DFT results

r²SCAN + T-matrix gives Hf on a lattice site (HfSi) in diamond cubic silicon (Fd-3m, No. 227) (charge-neutral defect, Hf displaced from the lattice site after relaxation) (remark: not checked against measurements) a resonance frequency for phonon scattering of 1.2 THz.